Calculated properties

Q: What does G0W0@HSE06 give for chalcopyrite zinc silicon phosphide (#122)?
A: The E_g^dir − E_g (HSE06+G0W0) is 0.00 eV.

Task: estimate the G0W0@HSE06 result for AgZn2AlTe4 (I-42m).
Answer: E_g^dir − E_g (HSE06+G0W0) 0.00 eV

Q: What does G0W0@HSE06 give for ordered In0.5Al0.5N (#33)?
A: The E_g^dir − E_g (HSE06+G0W0) is 0.00 eV.